{"formula": "pristine molybdenum (110) substrate", "case": "Cl atom (bonded to 3 Mo of the surface) of reacted WOCl4 (split into Cl3OW (on Mo) and Cl (on Mo)), adsorbed at an areal density of 0.89/nm²", "xc": "r²SCAN on r²SCAN+rVV10 geometries", "remark": "other products may be lower", "Bader charge of Cl (ground state) [e]": -0.63, "Bader charge of Cl (with the core hole, counting its charge) [e]": -0.11, "adsorbate's gain of Bader electrons with the core hole (which overstates the charge transfer)": 0.55}
{"formula": "pristine rhodium (111) substrate", "case": "Cl atom (bonded to W) of intact adsorbed WCl5, adsorbed at an areal density of 1.01/nm²", "xc": "r²SCAN on r²SCAN+rVV10 geometries", "remark": "includes a rearrangement of the slab; may be in another magnetic state; at best metastable, as a reacted form is lower; a charge-transfer final state, so the main line may lie higher; may include a change of magnetic state", "Bader charge of Cl (with the core hole, counting its charge) [e]": 0.03, "adsorbate's gain of Bader electrons with the core hole (which overstates the charge transfer)": 0.92}
{"formula": "α-cristobalite SiO2(101) with a surface NH2 density of 4.9 nm⁻²", "case": "Cl atom (bonded to Hf; one of 4 alike) of intact adsorbed HfCl4, adsorbed at an areal density of 0.61/nm²", "xc": "r²SCAN on r²SCAN+rVV10 geometries", "remark": "one of several forms of this termination; the surface is metastable, as it has a lower form", "Bader charge of Cl (ground state) [e]": -0.66, "Bader charge of Cl (with the core hole, counting its charge) [e]": 0.06, "adsorbate's gain of Bader electrons with the core hole (which overstates the charge transfer)": 0.11, "range of the initial-state Cl 2p3/2 shifts over the like atoms (highest less lowest) [eV]": 0.41}
{"formula": "2H-MoS2", "sg": "P6_3/mmc", "case": "S-site Cl complexed with Mo-site Nb, 2H polytype, at the measured lattice, charge 0, atom: Cl with 2 Mo at 2.47 Å, 1 Nb at 2.50 Å and 5 S at 3.17 to 3.19 Å, part of the defect", "xc": "r2SCAN", "Bader charge of Cl (ground state) [e]": -0.54}
{"formula": "single Cl atom inserted into amorphous Ti35Al15N50", "case": "in one cell, at the most stable site, with nearby atoms Al 2.47, Ti 2.47, Ti 2.57, Al 2.74, N 2.79, N 2.83 Å away", "xc": "r2SCAN", "remark": "a most stable site has a host atom moved to another place, and a lower one may have been missed; a learned potential made the glass", "Bader charge of Cl [e]": -0.83, "rough partial volume of Cl [Å³]": 4.9, "largest displacement of a host atom (one of Al) [Å]": 2.44}
{"formula": "pristine MgO(100)", "case": "Cl atom (bonded to Ta, and to Mg of the surface; one of 4 alike) of intact adsorbed TaCl5, adsorbed at an areal density of 0.71/nm²", "xc": "r²SCAN on r²SCAN+rVV10 geometries", "remark": "a bond of the surface opens", "Bader charge of Cl (ground state) [e]": -0.63, "Bader charge of Cl (with the core hole, counting its charge) [e]": 0.03, "adsorbate's gain of Bader electrons with the core hole (which overstates the charge transfer)": 0.15}
{"formula": "bare β-Si3N4(10-10)", "case": "Cl atom (bonded to B) of intact adsorbed BCl3, coverage 0.76 per nm²", "xc": "r²SCAN on r²SCAN+rVV10 geometries", "remark": "at best metastable, as a reacted form is lower; a bond of the surface opens", "Bader charge of Cl (ground state) [e]": -0.66, "Bader charge of Cl (with the core hole, counting its charge) [e]": 0.06, "adsorbate's gain of Bader electrons with the core hole (which overstates the charge transfer)": 0.17}
{"formula": "bare Cu(110)", "case": "Cl atom (bonded to 2 Cu of the surface) of the adsorbed product of the step MoO2Cl2 → MoO2Cl* + Cl*, coverage 0.93 per nm²", "xc": "r²SCAN on r²SCAN+rVV10 geometries", "remark": "not fully relaxed in its magnetic state; the product may have lower forms", "Bader charge of Cl (ground state) [e]": -0.55, "Bader charge of Cl (with the core hole, counting its charge) [e]": 0.00, "adsorbate's gain of Bader electrons with the core hole (which overstates the charge transfer)": 0.54}
{"formula": "pristine platinum (111) substrate", "case": "Cl atom (in Cl2Ti; bonded to Ti; one of 2 alike) of the adsorbed product of the step TiCl3* → TiCl2* + Cl* (earlier: TiCl4 dissociates at its bond to Cl), adsorbed at an areal density of 0.94/nm²", "xc": "r²SCAN on r²SCAN+rVV10 geometries", "remark": "the program warned about the relaxation's electronic state; the product may have lower forms", "Bader charge of Cl (ground state) [e]": -0.56, "Bader charge of Cl (with the core hole, counting its charge) [e]": 0.03, "adsorbate's gain of Bader electrons with the core hole (which overstates the charge transfer)": 0.65}
{"formula": "bixbyite Y2O3(111) fluorinated to 3.1 bridge-bonded F atoms nm⁻²", "case": "Cl atom (bonded to 3 Y of the surface) of reacted MoO2Cl2 (split into ClMoO2 (on O and Y) and Cl (on Y)), adsorbed at an areal density of 0.52/nm²", "xc": "r²SCAN on r²SCAN+rVV10 geometries", "remark": "other products may be lower", "Bader charge of Cl (ground state) [e]": -0.81, "Bader charge of Cl (with the core hole, counting its charge) [e]": -0.01, "adsorbate's gain of Bader electrons with the core hole (which overstates the charge transfer)": 0.17}
{"formula": "hydroxyl-terminated hexagonal La2O3(0001) with a surface OH density of 10.0 nm⁻²", "case": "Cl atom (bonded to Mo; accepting an H bond from O) of intact adsorbed MoO2Cl2, adsorbed at an areal density of 0.83/nm²", "xc": "r²SCAN on r²SCAN+rVV10 geometries", "remark": "one of several forms of this termination; the surface is metastable, as it has a lower form; partly dissociated, with a bond stretched by over 18%; a bond of the surface opens; a little less sure, as it converged slowly", "Bader charge of Cl (with the core hole, counting its charge) [e]": 0.08, "adsorbate's gain of Bader electrons with the core hole (which overstates the charge transfer)": 0.26}
{"formula": "(100) surface of Si0.5Ge0.5 with each dimer capped by OH at silicon and H at germanium, the groups alternating sides along the row", "case": "Cl atom (in Cl3Si; bonded to Si; one of 3 alike) of reacted SiHCl3 (split into Cl3HOSi (with OH from the slab, with no bond to the surface) and H (on Si)), adsorbed at an areal density of 0.82/nm²", "xc": "r²SCAN on r²SCAN+rVV10 geometries", "remark": "one random arrangement of the alloy; other products may be lower", "Bader charge of Cl (ground state) [e]": -0.75, "Bader charge of Cl (with the core hole, counting its charge) [e]": 0.03, "adsorbate's gain of Bader electrons with the core hole (which overstates the charge transfer)": 0.09, "range of the initial-state Cl 2p3/2 shifts over the like atoms (highest less lowest) [eV]": 0.07}